Calculated properties

Formula & Theory & Remark & log10 of the desorption rate constant in s⁻¹ at 200 °C & log10 of the desorption rate constant in s⁻¹ at 300 °C & log10 of the desorption rate constant in s⁻¹ at 400 °C \\
\hline
Mo(CO)6 on the (321) surface of molybdenum & detailed balance with unit sticking on rev-vdW-DF2 & this method missed its lab check on binding energies; some starts fell apart, so it may be short-lived & -37.9 & -27.8 & -20.7 \\